When the (100) YAuO surface (P4/nmm) (thickness t = 7.6 Å) is calculated with r²SCAN+rVV10, the surface energy σ is 1.25 J/m^2. We ran hybrid DFT (HSE06) on the (010) surface of LiMgInO3 (Imm2) (4.3 Å film) and found that its ionization potential is 6.21 eV. When the (100) MgBiS2Br surface (C2/m) (thickness t = 18.9 Å) is calculated with HISS, the electron affinity (EA) is 3.74 eV. We ran DFT (r2SCAN) on CrRu5 (P-62m) and found that its lattice constant a is 4.657 Å, its c lattice constant is 4.225 Å, its ρ_calc is 11.66 g/cm³, its avg. NN distance r_NN is 2.614 Å and its average distance from Ru to its 12 nearest neighbors is 2.656 Å. We ran vdW-DF3-opt2 on orthorhombic Ti3Sn (remark: doubtful: it includes the strain energy of another functional's geometry) and found that its enthalpy of formation is -0.32 eV/atom. When tellurium at the chlorine position (Te_Cl) (site 2 of 2) in InClBr2 (P1) (1 out of 8) is calculated with rVV10, the total spin moment m_s of the cell is 1 μB and the maximum atom-resolved spin moment is 0.553 μB. When bismuth at the polonium position (Bi_Po) in Cd2SPo (I-42d) (1 out of 8) is calculated with DFT-PBEsol, the total spin moment m_s of the cell is 0.986 μB and the maximum atom-resolved spin moment is 0.233 μB. When SrCrMn2F8 (Cmmm) is calculated with hybrid DFT (HSE06) (remark: not the ground state), the electron effective mass m* is 0.55 m₀. When PtPdCu6 (P4/mmm) is calculated with DFT (r2SCAN), the lattice constant a is 3.678 Å and the c lattice constant is 7.357 Å. We ran rVV10 on a nanosheet of CoFCl (P21/m) (1 monolayer) and found that its electron effective mass m* is 4.21 m₀. We ran DFT-PBEsol on the (100) HfNiSi2 surface (P4/nmm) (thickness t = 3.7 Å) (remark: doubtful) and found that its electronic density of states near the Fermi level (within about 0.2 eV) is 0.643 states/eV per atom. When nickel at the iridium position (Ni_Ir) (site 2 of 2) in V3MnIr4 (Cmmm) (1 out of 16) is calculated with SevenNet-l3i5 (machine-learned potential), the energy of substitution is 0.51 eV. When a neutral Au-on-Sc antisite in MgScAu4Al2 (R-3m) (32-atom cell) is calculated with DFT-PBEsol, the electronic density of states near the Fermi level (within about 0.4 eV) is 0.333 states/eV per atom. We ran DFT (r2SCAN) on a neutral magnesium-on-indium antisite (Mg_In) (site 2 of 2) in MgIn2VO6 (R3) (40-atom simulation cell) and found that its mean radial shift ⟨Δr⟩ of the defect's first neighbours (negative if inward) is -0.041 Å and its maximum change in position of a host atom is 0.145 Å. When indium at the aluminum position (In_Al) in NaMg2AlS4 (I-42m) (1 out of 8) is calculated with N12, the calculated width of the largest electronic gap close to E_F is 3.401 eV and the calculated highest occupied to lowest unoccupied eigenvalue gap is 3.401 eV. When Ni substituting for Pt in La2Pt2Pd4B (I4/mmm) (1 in 8) is calculated with hybrid DFT (HSE06), the electronic density of states near the Fermi level (within about 0.4 eV) is 0.283 states/eV per atom.